Simulation summary

PBEsol ΔSCF on r2SCAN+rVV10 geometries run on hydroxylated α-Al2O3(0001), with 15.3 bridging OH per nm², Al atom (in C2H6AlO; bonded to O and C, and to 2 O of the surface) of the adsorbed product of the step O-AlEt2* + H2O → O-AlEt(OH)* + C2H6 (earlier: AlEt3 monomer binds at O-H and loses Et as C2H6), coverage 0.73 per nm² (remark: its lab check passed, but had no case like this; the product may have lower forms) finished: aluminum 2p3/2 core-electron binding energy shift (ΔCEBE) from the same level in the substrate = 0.11 eV